Simulation summary

amorphous In-Ga-Zn-O (In:Ga:Zn = 1:1:2), In atom (neighbours O at 2.05, 2.11, 2.11, 2.12 and 2.13 Å; nearest metal Zn at 2.94 Å; 5.02 Å from the defect) at an O vacancy with one H 3.4 Å away (charge 0; as H on metal; the missing O was bonded to 2 Ga and 1 Zn; the metals nearest to the vacant site are Ga at 1.3 Å, Ga at 2.0 Å, Zn at 2.6 Å, Zn at 3.1 Å and Zn at 3.4 Å); HSE06 on r²SCAN geometries (remark: a learned potential made the glass; this form is never the stable one in HSE06); site-projected s spin magnetisation (PAW sphere): 0.003 electrons; on-site p spin magnetisation within the PAW radius: 0.003 electrons; d spin density integrated over the atom's PAW sphere: 0.001 electrons
amorphous ternary oxide containing indium and gallium in a mole ratio of 1 to 5, O atom (bonded to 1 In and 2 Ga; 3.93 Å from the defect) at an O vacancy (charge +2; the missing O was bonded to 3 Ga; nearest metals Ga at 2.2 Å, Ga at 2.3 Å, Ga at 2.3 Å, Ga at 3.4 Å and In at 3.4 Å); r2SCAN (remark: not checked against measurements; a learned potential made the glass; without the cell's charged background, about 0.2 eV higher per unit of positive charge; with the core hole its sign may differ); initial-state O 1s core-level binding energy shift relative to the O average in the defect-free film: -0.26 eV; defect-induced initial-state shift in the O 1s binding energy of the same atom: 0.02 eV
initially bare Rh(111), after adsorbing 8.0 O per nm², reaction H2O(g) → O(surface) + H2(g), 0.75 nm² cell; RPBE//r²SCAN+rVV10 (remark: r2SCAN+rVV10 missed its lab check; r2SCAN+rVV10's magnetism here may be an artefact); coverage-averaged reaction energy, 0 → this coverage: 0.98 eV
(111) surface of iridium with 25% of its fcc hollows occupied by oxygen in a 2×2 superstructure, C atom (bonded to H, 2 C and Ir; C-C 1.43 to 1.51 Å, C-Ir 2.18 Å; one of 4 alike) of intact adsorbed (1,3-cyclohexadiene)(methylcyclopentadienyl)iridium, θ = 0.98 nm⁻²; RPBE ΔSCF on r²SCAN+rVV10 geometries (remark: not checked against measurements; partly dissociated, with a bond stretched by over 18%; a bond of the surface opens); core-level C 1s binding-energy shift (relative to C bonded to H, 2 C and Ir in gaseous Ir(MeCp)(chd), a mean over 4 such atoms, after adding the adsorbate-free surface's work function): -0.05 eV